Simulation summary

clean W(110) surface versus an a-SiO2 surface with 4.1 OH groups per nm², initial uptake of HfCl4 after the inhibitor 1,2,4-triazole (100 Pa; a layer with a one-molecule gap in each cell wherever it stays), precursor at 10 Pa / transition-state theory on rev-vdW-DF2//r2SCAN+rVV10 (no better than guessing on published processes) (remark: this method missed its lab check on sticking probabilities; first steps on ideal surfaces, not a film's selectivity; one patch of a glass that a learned potential made; the slab has a lower form; this approach missed its lab check on selectivity; uptake on W(110) may be too high) / decadic logarithm of the uptake rate ratio r(W(110))/r(SiO2) at 150 °C 0.1 / decadic logarithm of the uptake rate ratio r(W(110))/r(SiO2) at 250 °C 0.4 / decadic logarithm of the uptake rate ratio r(W(110))/r(SiO2) at 350 °C 1.0